formula, symmetry, functional, mean atomic volume [A^3/atom]
tetragonal SnCdO₂, "P4/nmm, No. 129", vdW-DF-cx, 16